Simulation summary

1. rhodium aluminide (Pm-3m), tantalum impurity atoms dissolved, chemical potentials bounded by the elemental phases or spontaneous vacancy formation, competing compounds not considered: RPBE on r2SCAN geometries (remark: the same calculation in r2SCAN missed its lab check; this route is in doubt) equilibrium E_a for Rh-vacancy-assisted diffusion from the ground-state site, Rh-rich 7.84 eV, equilibrium E_a for Rh-vacancy-assisted diffusion from the ground-state site, Al-rich 3.11 eV
2. rhodium monosilicide (Pnma), nickel impurity atoms dissolved, chemical potentials bounded by the elemental phases or spontaneous vacancy formation, competing compounds not considered: RPBE on r2SCAN geometries (remark: the same calculation in r2SCAN missed its lab check) equilibrium E_a for Rh-vacancy-assisted diffusion from the ground-state site, Rh-rich 5.09 eV, equilibrium E_a for Si-vacancy-assisted diffusion from the ground-state site, Rh-rich 1.74 eV, equilibrium E_a for Rh-vacancy-assisted diffusion from the ground-state site, Si-rich 3.51 eV, equilibrium E_a for Si-vacancy-assisted diffusion from the ground-state site, Si-rich 6.48 eV